formula; symmetry; system; theory; remark; result
aqueous hydrolysis of the silicon–nitrogen bond by H2O in silicon nitride modeled as the Si(OH)3-NHSiH3 cluster; -; cluster-continuum, 1 added explicit waters, pure H2O, addition–elimination via an adduct; PBE0-D3(BJ)/SMD//B3LYP-D4; this method missed its lab check; "G(reactant complex) − G(separated reactants) at 25 °C 8.9 kJ mol⁻¹; G(TS1) − ΣG(isolated reactants) at 25 °C (Si–O bond formation and 2 H transfers) 91.6 kJ mol⁻¹; G_rel of the intermediate (adduct, 25 °C, separated reactants as reference) 27.6 kJ mol⁻¹; Gibbs free energy of the product complex relative to the separated reactants at 25 °C -19.4 kJ mol⁻¹"
tetragonal SrTiO3; I4/mcm, #140; Cr substituting for Ti, total spin moment of 1 μB in the +1 charge state and 2 μB in the 0 charge state; HISS; "depends on the cell's size; may include a distortion of the host itself; such values missed their lab check"; "vertical emission energy for radiative capture of an electron by the defect in charge state +1 1.80 eV; vertical photoionisation energy for hole release from charge state +1 2.26 eV"
α-quartz-type SiO2(10-10) with a vicinal silanol density of 7.6 per nm²; -; Al atom (bonded to 3 Cl, and to O of the surface) of intact adsorbed AlCl3, at a coverage of 0.76/nm²; r2SCAN ΔSCF on r2SCAN+rVV10 geometries; "its lab check passed, but had no case like this; its calibration, in a metal, may not carry over"; Al 2p3/2 core-level binding energy (CLBE, from the surface's pre-adsorption vacuum level, aligned to one measured peak) 81.01 eV
previously adsorbate-free (110) face of rutile-structure SnO2 loaded with 2.3 HF per square nanometer; -; removal of one surface atom as H2O(g), A = 1.29 nm² per surface cell; rev-vdW-DF2//r2SCAN+rVV10; "not checked against measurements; an upper bound; sensitive to the slab's thickness"; removal energy of the most easily removed site found, with surface species providing any ligands 3.46 eV
the bcc Mo(001) / Cu-terminated θ-CuAl2(001) junction; -; listed from the bottom up, matched at 4:1 surface cells, strained by up to 2.5%, each crystal's close-packed rows turned from the last one's by 45°; r2SCAN + Landauer transport; "this method missed its lab check on sharp joins of pure metals; an idealized interface; a layer is distorted or partly rebuilt; it has moments that may be an artifact; a lower structure may exist"; "ASR (area-specific resistance) 3.91 fΩ m²; ⟨R⟩ for electrons impinging from the bottom Mo lead 83.8 %; mean backscattering probability for electrons from the upper CuAl2 80.2 %; Landauer conductance per unit area 0.2097 ×10¹⁵ S/m²"
(0001) slab in vacuum with 6 cation layers cleaved from bulk wurtzite AlN (space group P6_3mc); -; 2×2 cell, with 1 × (F⁻ added on the positive face and H⁺ added on the negative face) per 33 Å² cell, faces named by its polarization as cut; r2SCAN+rVV10; "not checked against measurements; the film left that phase as it relaxed, and what it became depends on the search"; "avg. cation Bader charge, cation layer no. 1 from positive polar face 2.41 e; avg. cation Bader charge, cation layer no. 2 from positive polar face 2.42 e; avg. cation Bader charge, cation layer no. 3 from positive polar face 2.42 e; avg. cation Bader charge, cation layer no. 4 from positive polar face 2.42 e; avg. cation Bader charge, cation layer no. 5 from positive polar face 2.42 e; avg. cation Bader charge, cation layer no. 6 from positive polar face 2.40 e"
gaseous CoCl2(NCMe); -; name: (acetonitrile)dichlorocobalt; B2GP-PLYP-D3(BJ)//ωB97X-D3(BJ); "not checked against measurements; the ion may have a lower form"; adiabatic EA with the anion optimized to a complex of weakly interacting fragments 2.26 eV
gas-phase dissociative electron attachment e⁻ + S(OH)(OtBu) → S(OtBu) + OH⁻; -; -; CCSD(T)//ωB97X-D3(BJ); not checked against measurements; thermochemical threshold Eth(0 K) 1.30 eV
adsorbate-free Rh(111) surface; -; ordered monolayer of the thiol C7H8S (R-SH → RS* + ½ H2, R = benzyl), 4.02 molecules/nm², 2 per cell; BEEF-vdW on rev-vdW-DF2 geometries; "this kind of calculation missed its lab check; such changes were mostly too negative"; Φ_coated − Φ_uncoated -1.39 eV
SiO2 on Si0.75Ge0.25(001) strained to Si; -; Si dangling bond (backed by two Si and one Ge, a centre of the Pb family) with added O near the interface, 0.9 Å into the Si0.75Ge0.25 from interface 1; HSE06; "one site in one model; shallow levels aren't counted; a lower structure may be missing; the passivant also bonds to other atoms; includes a wider rearrangement of the stack; its rebonding leaves an atom further out short of a bond"; "stable charge state q at EF = EV (Si0.75Ge0.25) 1 e; equilibrium charge state with EF at the conduction band edge of Si0.75Ge0.25 -1 e"
CH2N* → CH2* + N* on Al/Cu-terminated θ-CuAl2(101); -; -; rev-vdW-DF2; this method missed its lab check; barrier height from the adsorbed reactant to the transition state 1.32 eV
ferroelectric orthorhombic HfO2; -; Si–Si defect pair (Si_Hf–Si_Hf), charge -2, C1 symmetry, local vibrational mode: the 3rd highest of 7; r2SCAN; -; "E_kin(atom)/E_kin(mode) for the defect Si closer to its nearest O 0.04; squared amplitude of the normalised mass-weighted eigenvector on one O atom at a distance of 1.68 Å from the defect Si 0.03"
rutile TiO2, clean (110) surface; -; ordered monolayer of the phosphonic acid C10H6F17O3P (R-PO(OH)2 → RPO3H* + H*, R = 1H,1H,2H,2H-perfluorodecyl, H* on a surface anion); BEEF-vdW on rev-vdW-DF2 geometries; "this kind of calculation missed its lab check; sensitive to the slab's thickness"; most favourable monolayer density in terms of energy per molecule (of 2.09, 2.61 and 3.49) 2.09 molecules/nm²
InGaZnO4; P2/m; Li on Zn's site next to Si on Ga's site, with its cations ordered, net spin 1 μB at charge +1 and 0 μB at charge 0; HISS; "from an extrapolated curve; such values missed their lab check"; "E_rel (q = +1, from the q = 0 geometry) 1.61 eV; Huang–Rhys factor S for relaxation in charge state +1 from the geometry of charge state 0 54"
the gas-phase dissociative electron attachment e⁻ + Cr(C6H6) → Cr⁻ + C6H6; -; -; CCSD(T)//ωB97X-D3(BJ); not checked against measurements; thermochemical threshold Eth(0 K) -0.32 eV
MoO2I2* → MoOI2* + O* on Mo(321) precovered with 5.4 I/nm²; -; lateral cell area: 1.11 nm²; harmonic transition-state theory on RPBE//rev-vdW-DF2; "the barrier may be far too high, as the path may not begin at the reactant's lowest pose; may be too fast, as any rise to the separated fragments isn't counted"; log10(sr) at 300 °C, with sr the reactive sticking coefficient without blocking by the layer -3.4